DFT results

## 4H-silicon carbide, Al-for-Si substitution (Al_Si) (site 2 of 2), substituted fraction x = 1/16
LAK results
remark: doubtful: it includes the strain energy of another functional's geometry
substitution energy: 1.75 eV

## Sc4Ir7Si6 (scandium iridium silicide) (No. 229), neutral Ir vacancy (V_Ir) (6-fold site), calculated in a cell of 34 atoms
DFT-r2SCAN results
mean outward displacement of first-shell atoms from the defect site: 0.098 Å
largest host-atom relaxation distance: 0.098 Å

## NaBiSe2 (Fd-3m), (001) surface, 12.1 Å film
DFT-PBE results
E_vac − E_VBM: 4.93 eV

## BaSr2Ca15 intermetallic (No. 12)
MACE-MPA-0 (machine-learned potential) results
K_0: 16 GPa

## Cu2SnBi (P-6m2), (11-20) surface, 4.2 Å film
PET-OMat-S (machine-learned potential) results
surface energy: 0.58 J m-2

## Ru2CoNiAl4 intermetallic (No. 166), neutral Co-on-Ru antisite defect (Co_Ru), calculated in a cell of 32 atoms
DFT-PBEsol results
remark: doubtful: the average over energy may be far from the value at the Fermi level itself, and can even change the other way
density of states within about 0.4 eV of the Fermi energy: 0.308 states/eV per atom

## CoPd intermetallic (No. 227), (001)-oriented surface, 5.6 Å thick film
DFT-PBE results
surface energy: 1.74 J m-2

## InGa3Te4 (indium gallium telluride) (No. 156)
PBE+D3(BJ) results
calculated largest energy gap near the Fermi level: 0.203 eV
calculated HOMO-LUMO energy gap ΔE_HL: 0.203 eV

## AlIn3Ga4Sb8 (aluminum indium gallium antimonide) (No. 8)
DFT-PBEsol results
formation energy: -0.07 eV/atom

## Si6As5P, nanosheet
DFT-PBEsol results
nearest-neighbor distance averaged over all atoms: 2.341 Å
vertical height h between the lowest and highest atoms: 4.887 Å
average distance between P and its 3 nearest neighbours: 2.294 Å
average distance between As and its 3 nearest neighbours: 2.386 Å

## In2AlN3 (indium aluminum nitride) (No. 36), (100)-oriented surface, 5.1 Å thick film
HSE06@PBE results
calculated minimum direct band gap: 1.468 eV

## La2ScTiO6 (lanthanum scandium titanium oxide) (No. 87)
DFT-HSE06 results
largest local spin magnetic moment μ_spin: 0.552 Bohr magnetons

## Li2TaNbO6 (R3), neutral Li interstitial, 40-atom cell, from the pure elements
DFT-PBE results
E_f: -0.36 eV

## arsenic(III) sulfide (No. 2), nanosheet, 2 layers thick
HSE06@PBE results
calculated energy band gap: 2.82 eV
observed: bulk As2S3 (phase not stated): band gap = 2.44 eV

## (001) KSbS2 surface (No. 15), 5.9 Å thick film
HSE06@PBE results
electron affinity χ: 3.17 eV

## (11-20) MgZn3S3Se surface (No. 160), 3.9 Å thick film
DFT (LDA) results
remark: doubtful: it includes the strain energy of another functional's geometry
surface energy: 0.49 J m-2

## (001) α-cristobalite silicon dioxide surface, 5.3 Å thick film
DFT-PBEsol results
surface energy: 2.04 J m-2
observed: SiO2 (phase not stated): mean surface energy = 0.287 J/m² (surface free energy in vacuo)

## MgIn2Sb (Cm)
PBE+D3(BJ) results
density of states within about 0.2 eV of the Fermi energy: 0.318 states/eV per atom
mean Fermi speed: 8.256 10⁵ m/s

## NbReSi (niobium rhenium silicide) (No. 157), Ge-for-Si substitution (Ge_Si) (6-fold site), substituted fraction x = 1/9
LAK results
density of states within about 0.4 eV of the Fermi energy: 0.425 states/eV per atom

## In4PAs3 (No. 35), neutral In vacancy (V_In) (site 4 of 4), calculated in a cell of 32 atoms
DFT-PBE results
mean outward displacement of first-shell atoms from the defect site: -0.282 Å
largest host-atom relaxation distance: 0.366 Å

## TiIrO4 (titanium iridium oxide) (No. 65)
DFT-PBEsol results
density of states within about 0.2 eV of the Fermi energy: 0.369 states/eV per atom

## diamond (carbon), (110)-oriented surface, 5.0 Å thick hydrogen-passivated film
HSE06@PBE results
E_vac − E_VBM: 4.10 eV

## Ga3Se2S (Cm), sheet, 1 layer
DFT (LDA) results
remark: doubtful
orientationally averaged effective hole mass (harmonic average): 2.195 m₀

## Hf3ZrO8 (I-42m), Cu substituting for Hf (site 1 of 2), 1 in 6
DFT-r2SCAN results
total spin moment per cell: 1 Bohr magnetons
largest local spin magnetic moment μ_spin: 0.379 Bohr magnetons

## Co6MoSi6 (cobalt molybdenum silicide) (No. 191), (10-11)-oriented surface, 3.7 Å thick film
DFT-PBE results
E_vac − E_F: 4.76 eV

## HfTiN2 (hafnium titanium nitride) (No. 123)
DFT-PBEsol results
cell parameter a: 3.095 Å
cell length c: 4.362 Å
ρ: 10.11 g/cm3
nearest-neighbor distance averaged over all atoms: 2.181 Å
minimum interatomic distance: 2.181 Å

## InAlGaAs3 (indium aluminum gallium arsenide) (No. 20), (110)-oriented surface, 16.5 Å thick film
DFT-r2SCAN results
remark: doubtful: it includes the strain energy of another functional's geometry
surface energy: 1.29 J m-2

## PdSn4 intermetallic (No. 68), (001)-oriented surface, 9.6 Å thick film
DFT-PBE results
E_vac − E_F: 4.35 eV

## LaLuY2O6 (lanthanum lutetium yttrium oxide) (No. 6)
SevenNet-l3i5 (machine-learned potential) results
cell volume per atom: 14.3 Å^3/atom

## MoReSe2S2, sheet
DFT-r2SCAN results
E_vac − E_F: 4.44 eV

## TaNbN2 (tantalum niobium nitride) (No. 8), neutral Nb vacancy (V_Nb) (site 1 of 2), 24-atom cell, chemical potentials of the pure elements
DFT-PBE results
E_f: 3.16 eV

## delta3-molybdenum mononitride, Ru-for-Mo substitution (Ru_Mo) (site 2 of 2), substituted fraction x = 1/16
DFT-PBE results
substitution energy: 1.86 eV